Simulation summary

Q: What does r²SCAN give for Re diffusion along the bcc Mo Σ5[001](310) STGB (remark: this method missed its lab check)?
A: The E(substitutional Re) − E(most stable Re state there) is 0.00 eV and the relative stability of the Re interstitial/interstitialcy (energy above the lowest-energy Re state there) is 1.97 eV.